Task: estimate the RPBE//rev-vdW-DF2 result for the reaction SiH2Cl2* → SiHCl2* + H* on Si-terminated IrSi(011) (axes b < a < c) precovered with 2.5 CH2CHCH2 per nm² (1.57 nm² cell) (remark: not checked against measurements).
Answer: reaction energy (each species adsorbed separately) -0.62 eV

Task: estimate the HSE06 on r2SCAN geometries result for an H atom (of a hydroxyl; nearest O at 0.977 and 1.74 Å; its O has Zn at 1.92 Å (which has 3 O), Zn at 1.96 Å (4 O), Zn at 2.38 Å (6 O)) at interstitial H (charge -1; as a hydroxyl; nearest metals Zn at 2.4 Å, Zn at 2.5 Å, Ga at 2.6 Å, Ga at 2.7 Å and Zn at 2.7 Å) in amorphous Ga-Zn oxide (Ga:Zn = 1:1) (remark: such values missed their lab check, which had only other elements; a learned potential made the glass; metals trap two of the electrons; includes a lasting rearrangement of the glass).
Answer: quadrupole coupling C_Q of ²H 0.249 MHz and field-gradient asymmetry η 0.04

Task: estimate the HSE06 hybrid DFT result for a defect pair of substitutional N and substitutional Se in diamond cubic elemental silicon (Fd-3m, #227) (charge 0, spin 1/2, about C3v symmetry, nucleus: Si with 4 Si at 2.36 Å, 5.88 Å from the atom with the most spin, mean of 6 alike) (remark: the cell is far too small for this state; sensitive to the k-mesh; the isotropic part lacks core polarization).
Answer: principal ²⁹Si hyperfine value (smallest in size) -15.2 MHz, principal ²⁹Si hyperfine value (middle in size) -15.4 MHz and principal ²⁹Si hyperfine value (largest in size) -16.5 MHz

Q: What does PBEsol on r2SCAN geometries give for silicon in place of an tungsten atom in amorphous W2N (site-averaged) (remark: not checked against measurements; a learned potential made the glass; some hops differ from the host atom's; sites were chosen for an easy hop of the host's atom)?
A: The binding energy to a neighbouring W vacancy (positive if they attract) is -0.21 eV.

Task: estimate the PBEsol ΔSCF on r2SCAN+rVV10 geometries result for a Cl atom (in Cl4Ta; bonded to Ta; accepting an H bond from O) of the adsorbed product of the step O-H* + TaCl5 → O-TaCl4* + HCl on hydroxylated monoclinic HfO2(001) surface (7.6 bridging OH/nm²) (adsorption density 0.95 nm⁻²) (remark: not checked against measurements; the product may have lower forms).
Answer: core-level Cl 2p3/2 binding-energy shift (relative to Cl bonded to Ta in gaseous TaCl5, a mean over 5 such atoms) -2.74 eV

Task: estimate the HSE06 hybrid DFT result for a defect pair of a Si vacancy and a H interstitial in quartz (silicon(IV) oxide) (P3221, #154) (total magnetic moment 1 μB for q = -2 and 0 μB for q = -3, metastable configuration at q = -3) (remark: one charge is never the lowest (negative U); an unsure charge correction; other motions may carry the capture; the carrier changes its orbital on the way; one vibration describes it poorly; such barriers missed their lab check, and real ones can be far lower).
Answer: Marcus capture barrier (hole capture at charge -3) 1.56 eV

Task: estimate the PBEsol ΔSCF on r2SCAN+rVV10 geometries result for a surface O atom (bonded to 3 Al; accepting an H bond from O; 2.9 Å below the adsorbate-free surface's top heavy atom) beside the adsorbed product of the step O-H* + Si2Cl6 → O-Si(SiCl3)Cl2* + HCl (SiCl3 = trichlorosilyl) on am-Al2O3 with a surface OH concentration of 7.2 per nm² (adsorption density 0.90 nm⁻²) (remark: its lab check passed, but had no case like this; one small patch, and a learned potential made the glass; the surface is metastable, as it has a lower form; the product may have lower forms).
Answer: core-level O 1s binding energy (from the vacuum level of the adsorbate-free surface, calibrated to one measured line) 536.01 eV and core-level O 1s binding-energy shift (relative to the substrate's own line) -0.03 eV

Q: What does r2SCAN ΔSCF on r2SCAN+rVV10 geometries give for a surface O atom (bonded to H and Zr, and to Ta of the adsorbate; 0.8 Å above the adsorbate-free surface's top heavy atom) beside intact adsorbed Ta(NMe2)5 on hydroxylated monoclinic ZrO2(-111), with 4.5 bridging OH per nm² (coverage 0.75 per nm²) (remark: its lab check passed, but had no case like this; at best metastable, as a reacted form is lower; a bond of the surface opens)?
A: The core-level O 1s binding energy (from the vacuum level of the adsorbate-free surface, calibrated to one measured line) is 535.43 eV, the core-level O 1s binding-energy shift (relative to the substrate's own line) is 0.77 eV, the initial-state part of the O 1s shift (relative to the substrate's own line) is -0.03 eV and the final-state (screening) part of the O 1s shift (relative to the substrate's own line) is 0.80 eV.

Q: What does optB88-vdW//rev-vdW-DF2 give for the reaction HCHO* → HCO* + H* on Ir(111) precovered with 1.9 (EtCp) per nm² (1.61 nm² cell) (remark: the same calculation in rev-vdW-DF2 missed its lab check on clean surfaces' barriers; the saddle is mainly another motion than the bond's breaking)?
A: The activation barrier from the adsorbed reactant is 0.16 eV and the reverse activation barrier from the separately adsorbed products is 0.61 eV.

Task: estimate the DFT (PBEsol) result for polar Pca2₁ HfO2 with cation-site fractions of 3.12% Ba and 6.25% Nb (fully relaxed at zero stress, one Hf29Nb2BaO64 special quasirandom structure, uniform switching path that exchanges the polar and spacer layers) (remark: the same calculation in r2SCAN+rVV10 missed its lab check; another path to the same state is lower; real films switch at far lower fields).
Answer: intrinsic coercive field from the path's steepest slope (forward) 13.8 MV/cm and intrinsic coercive field from the path's steepest slope (backward) 11.2 MV/cm

Q: What does LAK on r2SCAN geometries give for a Ga atom (neighbours O at 1.81, 1.82, 1.89 and 1.90 Å; nearest metal In at 2.85 Å; 6.15 Å from the defect) at an O vacancy holding one H (charge 0; as H on metal; the missing O was bonded to 3 Ga; nearest metals Ga at 1.8 Å, Ga at 2.1 Å, Ga at 2.3 Å, Zn at 2.8 Å and Ga at 3.1 Å) in non-crystalline In–Ga–Zn oxide with [In]:[Ga]:[Zn] = 1:4:1 (remark: a learned potential made the glass; this form is never the stable one in HSE06)?
A: The net s spin on the atom (in its PAW sphere) is 0.008 electrons, the net p spin on the atom (in its PAW sphere) is 0.006 electrons and the net d spin on the atom (in its PAW sphere) is 0.000 electrons.

Task: estimate the HSE06 hybrid DFT result for N vacancy in the vicinity of the a-Si3N4/a-Al2O3 interface (0.3 Å into the amorphous Si3N4 from interface 1, total charge +1, reaction: among the atoms of the N vacancy + H2, a step that breaks Si-Si, Al-O, Al-O and H-H and forms Si-H, Si-H, Al-O and Al-H) (remark: one path at one site in one model; a more direct path may be much lower; not checked against measurements).
Answer: forward barrier 0.74 eV and reverse barrier 1.22 eV

Q: What does rev-vdW-DF2 give for the reaction SiCl4* → SiCl3* + Cl* on Si-terminated tetragonal WSi2(112) precovered with 7.2 N per nm² (1.24 nm² cell) (remark: not checked against measurements; the surface itself rearranges)?
A: The reaction energy (each species adsorbed separately) is -1.23 eV.

Q: What does r2SCAN+rVV10 with HSE06 band edges give for substitutional Ge on the Pb site in galena (lead monosulfide) (Fm-3m, #225) (best-case growth conditions for incorporation, μ_Ge = 0 eV and μ_Pb = -0.63 eV with the elemental standard states as zero) (remark: not checked against measurements)?
A: The formation energy with Fermi level at valence band top (charge 0) is 0.54 eV and the formation energy with Fermi level in mid gap is 0.54 eV.

Q: What does PBEsol + Kubo-Greenwood give for Si randomly substituted for Co in dicobalt silicide (Pnma, #62) (12.0 per 100 lattice sites, i.e. 18% of the Co sublattice, ferromagnetic initialization, static lattice, directionally averaged, two-current model) (remark: may be somewhat high, as the method gives the perfect crystal a resistivity too; spin mixing could raise it; the host has few or slow carriers, so it may be off severalfold; any ferromagnetism of this host is weak, and may not be real; a cell changed shape, which a film might not allow)?
A: The residual resistivity is 205 μΩ cm and the residual resistivity per defect concentration is 17 μΩ cm per % of sites.

Task: estimate the rev-vdW-DF2 result for the band of the skeletal bend at Ru bonded to C and 9 Ru (mixed with the skeletal bend at CH2 bonded to C and three Ru; antisymmetric Ru-C stretch of CH2 bonded to C and three Ru; one mode per cell) at the reacting site after the step ZnEt2 → ZnEt* + Et* on Ru(0001) (clean) (cell area 1.0 nm²) (remark: not checked against measurements; the product may have lower forms).
Answer: infrared intensity (per cell, field normal to the surface) 0.0 km/mol